Computed values

## zeolitic BPO4 (framework code ATS, P = 3 bar, T = 330 K)
PBE-D3(BJ) results
energy with respect to the quartz polymorph: 2.84 kJ/mol per T

## SiO2-STF at T = 325 K and P = 8 bar
PBE-D3(BJ) results
energy with respect to the quartz polymorph: 10.8 kJ/mol per T

## cancrinite-type AlAsO4 at 1 bar and 310 K
PBE-D3(BJ) results
energy with respect to the quartz polymorph: 12.6 kJ/mol per T

## GaPO4 in the laumontite (LAU) framework at 1 bar and 270 K
PBE-D3(BJ) results
energy with respect to the quartz polymorph: 11.9 kJ/mol per T

## cancrinite-type AlPO4 at 2 bar and 365 K
PBE-D3(BJ) results
energy with respect to the quartz polymorph: 10.4 kJ/mol per T